First-principles data

Crystal & Space group & Functional & Shortest distance between two atoms [Å] \\
\hline
La3Co2Ga3 & C2/m & r2SCAN meta-GGA & 2.402 \\